Task: estimate the r²SCAN-L result for an AgCu₉(110) slab (Pmmm, #47) (film 6.3 angstroms in thickness).
Answer: calculated band gap 0.0 eV

Task: estimate the hybrid DFT (HSE06) result for a RbFeO₆I(11-20) slab (P312, #149) (film 5.0 angstroms in thickness).
Answer: calculated band gap 3.3 eV

Task: estimate the r²SCAN0+SOC result for the Te_Cr defect in C40 CrSi₂ (P6₂22, #180) (with 4.17% tellurium) (remark: doubtful).
Answer: calculated largest eigenvalue gap in the neighborhood of the Fermi level 1.276 eV and calculated occupied-unoccupied gap 1.276 eV
Experimentally, undoped CrSi2 (P6222) has a band gap of 0.3 eV (approximate).

Q: What does DFT-PBEsol give for N substituting for O (site 1 of 4) in MgZn3O4 (Pmc21) (12.5% N) (remark: doubtful: the moment doesn't fit the electron count, so bands are partly filled on this k-mesh)?
A: The M_tot per cell is 0.750 Bohr magnetons and the maximum atom-resolved spin moment is 0.324 Bohr magnetons.

Q: What does optB88-vdW give for YSnSe2O (Cmme)?
A: The near-Fermi-level density of states (DOS, window half-width ≈ 0.4 eV) is 0.224 states/eV per atom.

Q: What does MS1 give for vanadium incorporated on the gold sublattice in blue gold (AuIn₂) (1/8 substitution) (remark: doubtful: it includes the strain energy of another functional's geometry)?
A: The substitution energy is 2.5 eV.

Q: What does hybrid DFT (HSE06) give for the (100) surface of LaGaAl3 (I4mm) (4.3 Å film)?
A: The calculated band gap is 0.0 eV.

Task: estimate the PBEsol+DMFT result for B11 TiAu (P4/nmm).
Answer: maximum PM-phase persistent d-shell moment 0.104 Bohr magnetons and max. instantaneous d moment 1.658 Bohr magnetons